Fe4Te3S5 (R3, No. 146) | LDA (remark: doubtful: it includes the strain energy of another functional's geometry) | ΔH_mix relative to FeTe2 (Pa-3) and FeS2 (Pa-3): 106.8 meV per atom
NbReS4, 2D sheet | PBE | electron affinity: 4.34 eV
orthorhombic PtSi | PW91 | electronic density of states near the Fermi level (within about 0.2 eV): 0.248 states/eV per atom
Zr3CN2 (Immm, No. 71) | PBEsol | ΔE_f: -1.67 eV/atom
tetragonal LiH2N, v_Li[0] center (4-fold site), supercell of 32 atoms | PBEsol | mean outward displacement of first-shell atoms from the defect site: 0.132 Å | largest host-atom relaxation distance: 0.417 Å
NaGe2N3 (Cmc2_1, No. 36) | r²SCAN+rVV10 | volume: 12.1 Å³ per atom
MoReS4 (Pmmn, No. 59), 2D sheet, 1-layer slab | PBE+D3(BJ) | energy of cleavage: 0.59 J m⁻²
CsKSiF6 (F-43m) | SevenNet-l3i5 (machine-learned potential) | G_Hill: 4.89 GPa | polycrystalline Young's modulus (Hill): 13.26 GPa | maximum zone-centre phonon frequency ω_max of the modelled cell: 696.0 cm-1 | ΔH_mix relative to Cs2SiF6 (Fm-3m) and K2SiF6 (Fm-3m): 16.67 meV per atom | Voigt-Reuss-Hill Poisson ratio ν_VRH: 0.357 | polycrystalline P-wave velocity: 2.645 km s⁻¹
Co3Ag (Pm-3m) | EAM (force field) (remark: doubtful: the cell and its end members may not have kept one structure) | ΔH_mix from the Fm-3m end members Ag and Co: 176.7 meV per atom
PdNi(11-20) (R-3m, No. 166), film thickness 4.0 Å | PBE | specific surface energy: 1.75 J m⁻²
GeSb2Se4 (R3m, No. 160) | rSCAN (remark: doubtful: it includes the strain energy of another functional's geometry) | ΔE_f: -0.21 eV/atom
MgO (F-43m) | PBEsol | cell parameter a: 4.580 Å | mass density: 2.786 g/cm3 | mean distance to the closest neighbouring atom: 1.983 Å | average bond length from Mg to its 4 closest atoms: 1.983 Å; vs measured: MgO (periclase, Fm-3m): density = 3.6 g/cm³ (298 K)